formula; space group; theory; volume [Å³ per atom]
hexagonal Ta2Nb3B4N3; P-6m2; DFT-r2SCAN; 10.0